First-principles data

Q: What does HSE06+D3(BJ) give for monoclinic C8H6S2 (No. 14) (+2.4% shear strain between [001] and [010])?
A: The calculated lowest direct band-gap energy E_dir is 3.488 eV, the E_strain is 0.140 meV atom⁻¹ and the tangential stress is 0.144 GPa.